Calculated properties

InGaZnO4 (IGZO) [P2/m], V_{In}, Ga and Zn ordered in rows, charge -2, spin 1/2, on the In site with 6 O at a mean 2.19 Å, about Cs symmetry, nucleus: O with 1 Zn at 2.02 Å and 2 In at 2.23 Å, with the most spin | DFT-HSE06 | net p spin on the atom (in its PAW sphere): 0.723 electrons